At the r2SCAN+rVV10 level, the reaction O-H* + Hf(MeCp)2Me(OMe) → O-Hf(MeCp)2(OMe)* + CH4 (Hf(MeCp)2Me(OMe) = methoxo(methyl)bis(methylcyclopentadienyl)hafnium) at a full inhibitor layer of (dimethylamino)trimethylsilane (bound by SiMe3(NMe2) + H* → SiC3H9* + C2H7N; 2.5 per nm²) on a-HfO2 slab with 6.7 surface OH per nm² (1.19 nm² periodic slab model) (remark: not checked against measurements; a spectator ligand has slipped on or left its metal; one patch of a glass that a learned potential made) shows a transition-state energy relative to the separated reactants of 1.90 eV, a reaction barrier from the adsorbed state of 2.73 eV and a shift of the transition-state energy by the inhibitor, inhibited less uninhibited surface, each at its best site of 2.53 eV.
At the r2SCAN level, vacancy-compensated Sc-doped Pca2₁ Hf0.5Zr0.5O2, Sc on 6.25% of cation sites and vacancies on 1.56% of O sites (in-plane lattice fixed to the polar phase's (111) plane at +3% biaxial strain, most stable orientation of this phase, one Hf15Zr15Sc2O63 special quasirandom structure) (remark: not checked against measurements) shows a pseudocubic short-axis length of 5.113 Å, a b_pc (a_pc ≤ b_pc ≤ c_pc) of 5.135 Å and a longest pseudocubic axis of 5.325 Å.
According to PBEsol, the tetragonal P42/nmc phase of Hf0.5Zr0.5O2 with Y (6.25% of cation sites) and Ce (3.12% of cation sites), charge-balanced by vacancies on 1.56% of the O sublattice (0 GPa, Zr15Hf14Y2CeO63 quasirandom supercell, single configuration) (remark: the same calculation in r2SCAN+rVV10 missed its lab check) has a one third of the trace of the static dielectric tensor at fixed strain of 45.9, a minimum principal value of the static relative permittivity tensor at fixed strain of 23.8, an intermediate principal value of the clamped static dielectric tensor of 48.2 and a maximum principal value of the clamped static dielectric tensor (constant strain) of 65.8.
At the binary-encounter-Bethe (BEB) theory on Hartree-Fock orbitals with an ωB97M-V threshold level, gaseous Co(allyl)(CO)3 (name: (allyl)tricarbonylcobalt) (remark: not checked against measurements; its ionization threshold is unsure; Hartree-Fock's electronic state may differ from DFT's) shows a 50 eV total electron ionisation (EI) cross-section of 15.0 Å², a 70 eV total electron ionisation (EI) cross-section of 16.8 Å², a 100 eV total electron ionisation (EI) cross-section of 17.3 Å², a 200 eV total electron ionisation (EI) cross-section of 15.0 Å², a 500 eV total electron ionisation (EI) cross-section of 9.56 Å² and a 1000 eV total electron ionisation (EI) cross-section of 6.01 Å².
At the B2GP-PLYP-D3(BJ)//ωB97X-D3(BJ) level, gaseous TaEtCl2⁻ (doublet, anion of: dichloro(ethyl)tantalum) (remark: a ground state's spin is unsure) shows a change in electronic energy from doublet to quartet of 0.13 eV.
At the LAK on r2SCAN geometries level, a Zn atom (neighbours O at 1.95, 1.96, 2.03 and 2.46 Å; nearest metal Zn at 3.01 Å; 2.07 Å from the defect) at an O vacancy holding one H (charge 0; as H on metal; the missing O was bonded to 2 Ga and 2 Zn; nearest metals Ga at 1.9 Å, Zn at 2.1 Å, Ga at 2.1 Å, Zn at 3.2 Å and Ga at 3.2 Å) in amorphous oxide of Ga and Zn in the atomic ratio 2:1 (remark: not checked against measurements; a learned potential made the glass; the isotropic part lacks core polarization; this form is never the stable one in HSE06) shows an isotropic value of the ⁶⁷Zn hyperfine A tensor of 44.2 MHz, a ⁶⁷Zn hyperfine principal value (smallest in magnitude) of 40.8 MHz, a ⁶⁷Zn hyperfine coupling A_yy (intermediate-magnitude principal value) of 41.2 MHz and a zinc-67 principal hyperfine parameter A of largest magnitude of 50.5 MHz.
At the LAK on r2SCAN geometries level, an H atom (of a hydroxyl; nearest O at 0.993 and 1.75 Å; its O has Ga at 1.88 Å (which has 4 O), In at 2.15 Å (5 O)) at an O vacancy holding two H (charge +2; as one H on metal and a hydroxyl; the missing O was bonded to 2 In and 2 Zn; nearest metals Zn at 1.9 Å, Zn at 2.0 Å, In at 2.3 Å, In at 2.7 Å and Ga at 3.5 Å) in low-density amorphous InGaZnO4 (5.24 g/cm³) (remark: such values missed their lab check, which had only other elements; a learned potential made the glass) shows a ²H QCC (C_Q) of 0.209 MHz and an asymmetry parameter of the nuclear quadrupole interaction of 0.14.
According to transition-state theory on optB88-vdW//r2SCAN+rVV10, (cyclopentadienyl)tris(dimethylamido)hafnium adsorbed on a full inhibitor layer of ethanol (bound by EtOH → C2H5O* + ½ H2; 6.7 per nm²), less one molecule per cell, on bare W(110) surface (1.48 nm² supercell, gas pressure 10 Pa) (remark: not checked against measurements; its electronic state is in doubt; the reference layer relaxed to a lower form; with estimated vibrations) has a base-10 logarithm of the equilibrium fractional coverage of the intact adsorbate at 250 °C, without reactions of -6.6.
According to ωB97M-V//ωB97X-D3(BJ), gaseous ZnCpCl (name: chloro(cyclopentadienyl)zinc) has a C 2p component of the MO emptied upon vertical ionization of 90 %, a Cl 3p component of the MO emptied upon vertical ionization of 5 % and an RMS radius of the vertically ionized orbital of 1.9 Å.
According to ωB97M-V//ωB97X-D3(BJ), the gas-phase dissociative ionization e⁻ + LaMe → La⁺ + CH3 + 2 e⁻ (remark: not checked against measurements; an atom's spin-orbit lowering may be too small) has a 0 K thermochemical threshold energy of 8.17 eV.
According to a collision-limit estimate on ωB97M-V//PBE0-D3(BJ), the gas-phase reaction Hf(SiCl3)(NMe2)3 → Hf(NMe2)3 + SiCl3 (remark: not checked against measurements) has a log10 of an upper bound on the high-pressure rate constant in s⁻¹ at 200 °C of -18.5, a log10 of an upper bound on the high-pressure rate constant in s⁻¹ at 300 °C of -11.8 and a log10 of an upper bound on the high-pressure rate constant in s⁻¹ at 400 °C of -7.1.
At the scalar-relativistic Hartree-Fock level, an isolated pair of neutral O and Tl atoms (lowest electronic state found, relative to the separate atoms) (remark: not checked against measurements; lacks spin-orbit coupling, which matters here) shows a pair potential V(r) at r = 0.8 Å of 199.2 eV, a pair potential V(r) at r = 0.9 Å of 123.4 eV, a pair potential V(r) at r = 1 Å of 77.47 eV, a pair potential V(r) at r = 1.1 Å of 48.47 eV, a pair potential V(r) at r = 1.2 Å of 29.66 eV and a pair potential V(r) at r = 1.3 Å of 17.66 eV.